DFT results

Q: What does HSE06-D3(BJ)//r2SCAN+rVV10 give for the reaction O-H* + MoOF4 → O-MoOF3* + HF at a full inhibitor layer of (dimethylamino)trimethylsilane (bound by SiMe3(NMe2) + H* → SiC3H9* + C2H7N; 2.8 per nm²) on non-crystalline SiO2 with 4.1 surface OH groups per square nanometer (lateral cell area: 1.45 nm²) (remark: not checked against measurements; one patch of a glass that a learned potential made; the slab has a lower form)?
A: The reaction energy before product desorption, relative to the separated reactants is 0.17 eV and the reaction energy including product desorption, relative to the separated reactants is 0.17 eV.

Task: estimate the PBEsol (partly with r2SCAN force constants) + T-matrix and Boltzmann transport result for Sn replacing Ga in ZnInGaO4 (R3m) (ordered structure, charge state +1, phonon-carrier scattering neglected, defect concentration 1×10²⁰ cm⁻³, directionally averaged) (remark: the same calculation in r2SCAN missed its lab check on dopants that give free carriers; the defect's scattering is probably a little low; the real, disordered material conducts heat much less well).
Answer: phononic thermal conductivity kph at 200 K 36.7 W/(m·K), phononic thermal conductivity kph at 400 K 15.4 W/(m·K) and phononic thermal conductivity kph at 600 K 9.68 W/(m·K)